Simulation summary

revPBE gives In8Al4P10SbAs (space group Cm) (remark: doubtful: it includes the strain energy of another functional's geometry) a ΔE_mix vs. Pm In4Al2P5As and Pm In4Al2P5Sb of 1.032 meV/atom.